Task: estimate the r2SCAN meta-GGA result for TaCo2Cu (P4/mmm).
Answer: absorption of a small sphere in water (400 to 700 nm) 7.7 μm²/μm³ and absorption of a small sphere in water (700 to 1350 nm) 2.3 μm²/μm³

Q: What does r2SCAN meta-GGA give for Mg2NiGa6 (C2/m)?
A: The absorption of a small sphere in water (400 to 700 nm) is 8.8 μm²/μm³ and the absorption of a small sphere in water (700 to 1350 nm) is 2.6 μm²/μm³.

Task: estimate the r2SCAN meta-GGA result for MgNiSi (P4/nmm).
Answer: absorption of a small sphere in water (400 to 700 nm) 25 μm²/μm³ and absorption of a small sphere in water (700 to 1350 nm) 6.6 μm²/μm³

Task: estimate the r2SCAN meta-GGA result for HfSnS2 (R-3m).
Answer: absorption of a small sphere in water (400 to 700 nm) 25 μm²/μm³ and absorption of a small sphere in water (700 to 1350 nm) 9.0 μm²/μm³

Q: What does r2SCAN meta-GGA give for ordered Sr0.8Ca0.2Mg (P4/mmm)?
A: The absorption of a small sphere in water (400 to 700 nm) is 35 μm²/μm³ and the absorption of a small sphere in water (700 to 1350 nm) is 9.7 μm²/μm³.

Q: What does r2SCAN meta-GGA give for BaRh2Al3 (Cmcm)?
A: The absorption of a small sphere in water (400 to 700 nm) is 23 μm²/μm³ and the absorption of a small sphere in water (700 to 1350 nm) is 6.4 μm²/μm³.

Task: estimate the r2SCAN+rVV10 result for ordered YTe0.75Se0.25 (Cmmm).
Answer: absorption of a small sphere in water (400 to 700 nm) 30 μm²/μm³ and absorption of a small sphere in water (700 to 1350 nm) 10 μm²/μm³

Task: estimate the r2SCAN meta-GGA result for NbAl2 (Cmmm).
Answer: absorption of a small sphere in water (400 to 700 nm) 14 μm²/μm³ and absorption of a small sphere in water (700 to 1350 nm) 4.9 μm²/μm³

Task: estimate the r2SCAN meta-GGA result for La2Zn2Sn (P4/mbm).
Answer: absorption of a small sphere in water (400 to 700 nm) 16 μm²/μm³ and absorption of a small sphere in water (700 to 1350 nm) 4.5 μm²/μm³

Q: What does r2SCAN meta-GGA give for Zr2Pd9Bi (P4/mmm)?
A: The absorption of a small sphere in water (400 to 700 nm) is 9.8 μm²/μm³ and the absorption of a small sphere in water (700 to 1350 nm) is 3.1 μm²/μm³.

Task: estimate the r2SCAN meta-GGA result for Sc3MgPt2 (P4/mmm).
Answer: absorption of a small sphere in water (400 to 700 nm) 28 μm²/μm³ and absorption of a small sphere in water (700 to 1350 nm) 6.7 μm²/μm³

Task: estimate the r2SCAN meta-GGA result for Sc2CoIr (P4/mmm).
Answer: absorption of a small sphere in water (400 to 700 nm) 14 μm²/μm³ and absorption of a small sphere in water (700 to 1350 nm) 6.3 μm²/μm³